LaCu3 [R-3m] by GAM -> average volume per atom 20.1 Å^3/atom